- reaction chd* → cyclo[CH2CHCHCHCHCH]* + H* on Ru(0001) precovered with 9.8 O per nm², 1.02 nm² cell, chd: 1,3-cyclohexadiene: r2SCAN+rVV10//rev-vdW-DF2 (remark: not checked against measurements; the layer rearranges into a higher form than its reference, and a lower one may exist; an adsorbed state may be short-lived) reaction energy for separately adsorbed reactants and products -0.46 eV